- lone Cu adatom on an Cr-doped Cu(100) surface (1/4 of top-layer sites substituted): transition-state theory on RPBE with PBEsol's prefactor (remark: not checked against measurements; the added element's arrangement is assumed) rate per path of hopping in the easiest direction (25 °C) 27000 s⁻¹, rate per path of hopping in the easiest direction (100 °C) 1.2e+06 s⁻¹, rate per path of hopping in the easiest direction (250 °C) 8.9e+07 s⁻¹, rate per path of hopping in the easiest direction (400 °C) 9.7e+08 s⁻¹
- individual Cu atom on the (0001) surface of Ru: transition-state theory on r2SCAN+rVV10 (remark: this method missed its lab check on barriers; the program warned about an electronic state) rate per path of hopping in the easiest direction (25 °C) 1.5e+10 s⁻¹, rate per path of hopping in the easiest direction (100 °C) 4.1e+10 s⁻¹